Simulation summary

orthorhombic TiNiSi in Pnma, (001) surface, ending in Ti over Si | r2SCAN meta-GGA | out-of-plane displacement of outer titanium atoms (positive away from the slab centre) -0.14 Å